EuMnSbF in Pmmn
functional: DFT-PBEsol
remark: without LO-TO splitting
top zone-centre optical mode: 266 cm-1

InGaTe3 in #36
functional: PET-MAD-S 1.6+D3(BJ) (machine-learned potential)
remark: without LO-TO splitting
top zone-centre optical mode: 228 cm-1